Calculated properties

HSE06 run on β-Si3N4 (P63/m), Sb on N's site, charge -3, spin 1/2, on the N site with 3 Si at a mean 1.74 Å, about C1 symmetry, nucleus: Si with 2 N at 1.78 to 1.79 Å, 1 Sb at 2.39 Å and 1 Si at 2.40 Å, 2.39 Å from the atom with the most spin (remark: this charge is never the stable one) finished: net spin on the atom (in its Voronoi cell) = 0.054 electrons, net s spin on the atom (in its PAW sphere) = 0.012 electrons, net p spin on the atom (in its PAW sphere) = 0.017 electrons, net d spin on the atom (in its PAW sphere) = 0.002 electrons